MACE-MPA-0 (machine-learned potential) gives Ni5PtRh2 (I4/mmm) (remark: doubtful: the cell and its end members may not have kept one structure) a mixing enthalpy with respect to Pm-3m Ni3Rh and Pm-3m Pt3Rh of -14.80 meV/atom.